GGA-PBEsol run on FeCo3Pt2 in P2/m finished: mean distance d_avg of the 12 nearest atoms from the Pt site = 2.614 Å
r²SCAN run on Pt2AgAu in P2/m finished: mean distance d_avg of the 12 nearest atoms from the Pt site = 2.837 Å